DFT results

CaSbAsO6 (space group P-31m), in the SrSbAsO6 lattice by r2SCANh → calculated lowest direct band-gap energy E_dir 4.283 eV
rhombohedral BiAlO3 (space group R3c), +1.2% uniaxial strain along [11-20] by HSE06 hybrid DFT → electron band mass 0.35 m0
CoPt7 (space group I4/mmm) by EAM (force field) → elastic constant C44 91.54 GPa, Poisson's ratio from the Hill-averaged bulk and shear moduli 0.382, isotropic aggregate VP 4.333 km/s, vt (polycrystal) 1.891 km/s, Debye temperature from elastic constants 260.7 K
UBi2O6 (space group P-3m1), +1.5% (0001) biaxial strain, out-of-plane dimension fixed by r2SCAN meta-GGA → min. optical phonon freq. at Γ (imag. as negative) 56.30 1/cm, ⟨ε∞⟩ 7.048, isotropically averaged refractive index n(λ → ∞) 2.655, Δn (ne − no) -0.065
Ba2ZrPdO6 (space group Fm-3m) by DFT (PBEsol) → average volume per atom 13.5 Å³/atom
Ba2SnBi2 (space group Ibam) by r2SCAN meta-GGA → crystal density 6.335 g/cm^3, nearest-neighbor distance averaged over all atoms 3.323 Å, a 7.576 Å, cell parameter along the b axis 14.87 Å, c lattice constant 7.551 Å, average Sn-site bond length (4 nearest neighbors) 3.159 Å
Ca2GdIr (space group Cmcm) by DFT (PBEsol) → crystal density 6.290 g/cm^3, nearest-neighbor distance averaged over all atoms 2.837 Å, a 3.922 Å, cell parameter along the b axis 12.42 Å, c lattice constant 9.317 Å, average Gd-site bond length (2 nearest neighbors) 2.674 Å
Pt4CuZn3 (space group I4/mmm), -3% (110) biaxial strain by DFT (PBEsol) → average volume per atom 13.4 Å³/atom
C16H24Br4CuN2 (space group C2), in the C16H24Cl4CuN2 lattice by HSE06+D3 → maximum spin magnetic moment on a single atom 0.544 μB
Ba2SrSb2 (space group P-3m1) by RPA@r2SCAN (remark: doubtful: it includes the strain energy of another functional's geometry) → formation energy per atom -1.18 eV per atom
ordered Hf0.5Ti0.5NiGe2 (space group P4mm) by HSE06 hybrid DFT → formation energy per atom -0.49 eV per atom
TaPd (space group P4/nmm), ε_[100] = +1%, uniaxial by WC → density of states within about 0.2 eV of the Fermi energy 0.565 states/eV per atom, mean Fermi speed 4.408 10⁵ m/s
Cs2TiClBr5 (space group I4mm) by DFT (PBEsol) → electron band mass 1.82 m0
B4P3Bi (space group Amm2) by GFN1-xTB (tight binding) → Debye temperature from elastic constants 614.2 K
CoIr5Si3 (space group I-4m2) by PBEsol+SOC (remark: doubtful) → maximum spin magnetic moment on a single atom 0.235 μB
Mn3Sn2 (space group Pnma) by PBEsol+DMFT → largest persistent d-electron local moment in the paramagnet 2.739 μB, max. d-shell μ_inst 3.103 μB